Simulation summary

When the reaction Ru(EtCp)(NC4H4) → Ru(EtCp)* + NC4H4* (Ru(EtCp)(NC4H4) = (ethylcyclopentadienyl)(pyrrolyl)ruthenium) on bare TiN(100) slab (1.16 nm² supercell, gas pressure 10 Pa) is calculated with transition-state theory on r²SCAN+rVV10 (remark: this method missed its lab check on sticking probabilities; a higher saddle may lie on the way; a lower, reacted state exists; an approximate top, which may be no true saddle; with estimated vibrations), the log10 of the site-normalised net rate (s⁻¹) at 150 °C, parallel reactions not considered is 0.1, the log10 of the site-normalised net rate (s⁻¹) at 250 °C, parallel reactions not considered is 2.6, the log10 of the site-normalised net rate (s⁻¹) at 350 °C, parallel reactions not considered is 2.8 and the log10 of the site-normalised net rate (s⁻¹) at 450 °C, parallel reactions not considered is 2.3.

We ran transition-state theory on HSE06-D3(BJ)//r²SCAN+rVV10 on the reaction [C6H5N]H* + Hf(NMe2)4 → [C6H5N]Hf(NMe2)3* + HNMe2 (Hf(NMe2)4 = tetrakis(dimethylamido)hafnium) at a full inhibitor layer of aniline (bound by aniline → C6H6N* + H*; 1.7 per nm²), less one molecule per cell, on HfO2 (amorphous, bare surface) (1.19 nm² supercell, gas pressure 10 Pa) (remark: not checked against measurements; one patch of a glass that a learned potential made; the reference layer relaxed to a lower form; with estimated vibrations) and found that its log10 of the site-normalised net rate (s⁻¹) at 150 °C, parallel reactions not considered is -3.3, its log10 of the site-normalised net rate (s⁻¹) at 250 °C, parallel reactions not considered is -0.1 and its log10 of the site-normalised net rate (s⁻¹) at 350 °C, parallel reactions not considered is 2.0.

We ran transition-state theory on r²SCAN+rVV10 on the reaction [C4H9S]* + MoCl5 → Cl* + [C4H9S]MoCl4* at a full inhibitor layer of butanethiol (bound by BuSH → C4H9S* + ½ H2; 5.3 per nm²), less one molecule per cell, on (110) face of tungsten with a half monolayer of atomic oxygen adsorbed in threefold hollow positions (2×1 periodicity) (1.70 nm² supercell, gas pressure 10 Pa) (remark: not checked against measurements; each molecule is taken to wait as the bound ion; from a constrained structure, not a true saddle; the adsorbed precursor is ionized, so this holds only at about one per cell; the product can fall back, so it assumes a further step that takes 1 s; the reference layer relaxed to a lower form; the top may be a constrained point on the way into the layer; with estimated vibrations) and found that its log10 of the site-normalised net rate (s⁻¹) at 250 °C, parallel reactions not considered is -1.2, its log10 of the site-normalised net rate (s⁻¹) at 400 °C, parallel reactions not considered is -1.4 and its log10 of the site-normalised net rate (s⁻¹) at 550 °C, parallel reactions not considered is -3.3.

We ran transition-state theory on optB88-vdW//r²SCAN+rVV10 on the reaction RuEt(CO)2* + H2 → RuH(CO)2* + C2H6 on amorphous Al2O3 with 7.2 OH per nm², carrying the product of O-H* + RuCpEt(CO)2 → O-RuEt(CO)2* + CpH (1.11 nm² supercell, gas pressure 10 Pa) (remark: not checked against measurements; a higher saddle may lie on the way; one patch of a glass that a learned potential made; the precursor's own reaction is doubtful; the slab has a lower form) and found that its log10 of the site-normalised net rate (s⁻¹) at 150 °C, parallel reactions not considered is -5.8, its log10 of the site-normalised net rate (s⁻¹) at 250 °C, parallel reactions not considered is -4.2, its log10 of the site-normalised net rate (s⁻¹) at 350 °C, parallel reactions not considered is -3.2 and its log10 of the site-normalised net rate (s⁻¹) at 450 °C, parallel reactions not considered is -2.4.

We ran transition-state theory on optB88-vdW//r²SCAN+rVV10 on the reaction Si-H* + Ru(PhEt)(Et-chd) → Si-Ru(Et-chd)(PhEt·H)* (Ru(PhEt)(Et-chd) = (1-ethyl-1,4-cyclohexadiene)(ethylbenzene)ruthenium) on α-cristobalite SiO2(101) with 4.9 Si-H per nm² (1.63 nm² cell, gas at 10 Pa) (remark: r2SCAN+rVV10 missed its lab check on sticking probabilities; a lower path may exist; the path runs on past a lower product; the product can fall back, so it assumes a further step that takes 1 s; with estimated vibrations) and found that its log10 of the site-normalised net rate (s⁻¹) at 150 °C, parallel reactions not considered is -18.8, its log10 of the site-normalised net rate (s⁻¹) at 250 °C, parallel reactions not considered is -17.8, its log10 of the site-normalised net rate (s⁻¹) at 350 °C, parallel reactions not considered is -17.1 and its log10 of the site-normalised net rate (s⁻¹) at 450 °C, parallel reactions not considered is -16.6.

When the reaction RuO4 → RuO4* (between the inhibitors) at a full inhibitor layer of octylphosphonic acid (bound by OctPO3H2 → PC8H18O3* + ½ H2; 5.4 per nm²), less one molecule per cell, on Cu(111) (clean surface) (1.48 nm² supercell, gas pressure 10 Pa) is calculated with transition-state theory on r²SCAN+rVV10 (remark: not checked against measurements; from a constrained structure, not a true saddle; the inhibitors move aside, over an unknown barrier; the reference layer relaxed to a lower form; the top may be a constrained point on the way into the layer; with estimated vibrations), the log10 of the site-normalised net rate (s⁻¹) at 150 °C, parallel reactions not considered is 2.7, the log10 of the site-normalised net rate (s⁻¹) at 250 °C, parallel reactions not considered is 2.3 and the log10 of the site-normalised net rate (s⁻¹) at 350 °C, parallel reactions not considered is 2.0.

We ran transition-state theory on r²SCAN+rVV10 on the reaction AlEt3 → AlEt2* + Et* (AlEt3 = triethylaluminium) at a full inhibitor layer of butanethiol (bound by BuSH → C4H9S* + ½ H2; 5.7 per nm²) on bare Ru(0001) (1.57 nm² cell, gas at 10 Pa) (remark: not checked against measurements; from a constrained structure, not a true saddle; the final products' energy is unknown; the inhibitors move aside, over an unknown barrier; with estimated vibrations) and found that its log10 of the site-normalised net rate (s⁻¹) at 150 °C, parallel reactions not considered is -37.3, its log10 of the site-normalised net rate (s⁻¹) at 250 °C, parallel reactions not considered is -30.7 and its log10 of the site-normalised net rate (s⁻¹) at 350 °C, parallel reactions not considered is -26.2.

We ran transition-state theory on optB88-vdW//r²SCAN+rVV10 on the reaction C6H9* + H2 → hexyne + H* at a full inhibitor layer of 3-hexyne (bound by hexyne → C6H9* + ½ H2; 3.0 per nm²) on Pt(111) (clean surface) (1.67 nm² supercell, gas pressure 10 Pa) (remark: r2SCAN+rVV10 missed its lab check on layers' densities and losses; the loss may only thin the layer) and found that its log10 of the site-normalised net rate (s⁻¹) at 150 °C, parallel reactions not considered is -6.5, its log10 of the site-normalised net rate (s⁻¹) at 250 °C, parallel reactions not considered is -4.7, its log10 of the site-normalised net rate (s⁻¹) at 350 °C, parallel reactions not considered is -3.4 and its log10 of the site-normalised net rate (s⁻¹) at 450 °C, parallel reactions not considered is -2.5.